{"compound": "initially clean Mo(110) surface with S at a coverage of 4.8 × 10¹⁴ cm⁻²", "system": "recoil ejection of MoS from the surface, whole-group outward normal kick of MoS (shared ligands counted), surface bonds 10 Mo-Mo + 1 Mo-S + 2 S-Mo, Mo depth 1.74 Å below the highest atom, 0.84 nm² cell at 0 K", "method": "r2SCAN meta-GGA", "mean Bader charge of the Mo bonded to it (before the kick) [e]": 0.14, "mean Bader charge of the S bonded to it (before the kick) [e]": -0.81}